Computed values

We ran r²SCAN on AmAgZnP2 (P3m1) and found that its unsigned on-site spin magnetic moment (Am, w/ SOC) is 5.83 μB, its unsigned on-site spin magnetic moment (P, w/ SOC) is 0.11 μB and its total ms (with SOC) is 5.89 μB per formula unit.
We ran r²SCAN+U on Cs4PuF10 (C2/m) and found that its unsigned on-site spin magnetic moment (Pu, w/ SOC) is 2.63 μB and its total ms (with SOC) is 3.87 μB per formula unit.
When CsUI6 (R-3) is calculated with r²SCAN+U, the unsigned on-site spin magnetic moment (U, w/ SOC) is 1.41 μB.
When CeIrIn5 (P4/mmm) is calculated with r²SCAN, the unsigned on-site spin magnetic moment (Ce, w/ SOC) is 0.93 μB.
When Rb3KHg2F9 (P-3m1) is calculated with r²SCAN, the unsigned on-site spin magnetic moment (Hg, w/ SOC) is 0.17 μB and the total ms (with SOC) is 0.97 μB per formula unit.
We ran r²SCAN+rVV10 on LiUNpSe4 (Imma) and found that its unsigned on-site spin magnetic moment (U, w/ SOC) is 2.00 μB, its unsigned on-site spin magnetic moment (Np, w/ SOC) is 3.47 μB and its total ms (with SOC) is 5.78 μB per formula unit.
When Fe2PtGa (P4/mmm) is calculated with r²SCAN, the unsigned on-site spin magnetic moment (Fe, w/ SOC) is 2.93 μB and the total ms (with SOC) is 5.63 μB per formula unit.
When CoRhIr4 (Cmc21) is calculated with r²SCAN, the unsigned on-site spin magnetic moment (Co, w/ SOC) is 2.11 μB.